At the PBE0 level, a sheet of rhombohedral WS2 (1 ML) shows a calculated minimum vertical band gap of 2.977 eV. As measured, bulk WS2 (3R, R3m) has a smallest direct gap of 2.06 eV (77 K, A exciton transition energy, exciton binding not added).

At the PBEsol level, Mg3CdH6F2 (space group Amm2, orthorhombic) shows a density of 2.925 g/cc, an average distance from each atom to its closest neighbor of 1.938 Å, a unit cell dimension a of 6.031 Å, a b-axis length of 6.466 Å, a length of lattice vector c of 6.678 Å and an average distance between F and its 3 nearest neighbours of 2.056 Å.